First-principles data

formula & space group & functional & shear modulus [GPa] & Young's modulus [GPa] \\
\hline
Zn2GeP2Se & I-4m2, no. 119 & r2SCAN & 44 & 110 \\
KNa2PO4 & P21/c & r2SCAN & 22 & 56 \\
HfTi3Ir4GeSb3 & R3m, no. 160 & r2SCAN & 53 & 144 \\
CdGaAsS & R3m, no. 160 & r²SCAN+rVV10 & 30 & 80 \\